First-principles data

Compound; Symmetry; Case; Functional; Electronic density of states near the Fermi level (within about 0.2 eV) [states/eV per atom]
Ag3Au3Sn2; R-3m; on the lattice of Ag3Cu3Sn2; DFT (r2SCAN); 0.202